- rhombohedral H2HfSe in No. 166, (0001) plane strained biaxially by -2%: HSE06+D3 lowest optical phonon at the zone centre (negative if imaginary) 48.45 cm⁻¹